Calculated properties

Formula	Symmetry	Functional	Minimum first-shell distance around Co [angstrom]	Distance from cobalt to the furthest atom in its first coordination sphere [angstrom]
CoTiNi2Ge4	Pm	DFT-PBEsol	2.339	2.979
FeCoO2	P2/m	DFT-PBEsol	2.091	2.093
monoclinic CoGe	-	DFT-PBEsol	2.351	2.662
Ru3RhCo2Al6	Cm	DFT-PBEsol	2.496	2.560
CoNi2Cu3Sn2	Pm	DFT-PBEsol	2.593	2.818